Computed values

Compound, Symmetry, System, Functional, Remark, γ_surf [J m⁻²]
TlHoW₂O₈(0 2 1) surface, "C2/c, No. 15", -, DFT (r2SCAN), -, 0.8
Zr2Al5Ge, Cmmm, (101) surface, DFT-PBEsol, -, 1.6
K₂PdSb₂(0 1 0) surface, "Cmcm, No. 63", -, DFT (r2SCAN), -, 0.2
Ca₃HfSnO₇(1 0 0) surface, "Pmc2₁, No. 26", -, DFT (r2SCAN), -, 1.0
Ir₂Ga(2 0 1) surface, "Pm, No. 6", -, DFT (r2SCAN), -, 1.8
Sr₂AgAsTe(10-11) surface, "P6₃/mmc, No. 194", -, r2SCAN+rVV10, may be polar, 0.9
HfTa3Ni2, Fmm2, "(110) surface, no spin", DFT (r2SCAN), -, 2.6
YNi₂Zn₃(21-30) surface, "P6/mmm, No. 191", no spin, DFT (r2SCAN), -, 1.6
copper(I) arsenide(1 1 0) surface, "I-43d, No. 220", -, DFT (r2SCAN), -, 0.8
CaTa₂O₄(0001) surface, "P-6m2, No. 187", -, DFT (r2SCAN), -, 1.1
HfTa2C3, C2/m, (10-1) surface, DFT (r2SCAN), -, 1.8
spinel MgSc2Se4, Fd-3m, (111) surface, DFT (r2SCAN), -, 0.7
Cu₁₃Be₃Ge₂(0001) surface, "P-6m2, No. 187", -, DFT (r2SCAN), -, 1.4
LiLaCuAl(1 0 0) surface, "F-43m, No. 216", -, DFT (r2SCAN), -, 0.9
KBa₄Sr₃Ir₄Ta₄O₂₄(1 1 1) surface, "P-43m, No. 215", -, DFT (r2SCAN), -, 1.5
KPb₄V₃O₁₂(11-20) surface, "P-3, No. 147", -, DFT (r2SCAN), -, 0.4